Simulation summary

r²SCAN with spin-orbit coupling predicts that CuZnTeI in I212121 has an Eg (r2SCAN+SOC) of 1.24 eV. r²SCAN+rVV10 gives Ba2AsCl in R-3m an orientation-averaged dn/dp of 35.85 10⁻³ per GPa, a maximum stress-optic constant C of 21.38 per TPa, a max. AOFM for longitudinal acoustic waves of 53.5 10⁻¹⁵ s³/kg and a maximum Brillouin figure of merit n⁷p²/(ρv) of 1485.5 10⁻⁹ m² s/kg. a calculation of effective masses (r²SCAN on HSE06+D3's structure, without spin-orbit coupling) predicts that Cs2Te in Pnma has a hole effective mass in the lightest direction of 0.88 m_e, a hole effective mass in the heaviest direction of 2.14 m_e, a splitting between the top two valence bands at the VBM of 0.18 eV, a smallest vertical gap to the next band up among states near the conduction band edge of 0.09 eV and a minimum energy spacing between the highest and second-highest valence bands near the band edge of 0.01 eV. When RhTe2 (phase not stated) is measured, the superconducting temperature is 1.51 K. anisotropic Eliashberg theory in r²SCAN gives 1T-RhTe2 a superconducting transition temperature from anisotropic Eliashberg theory with the r2SCAN functional of 4.1 K.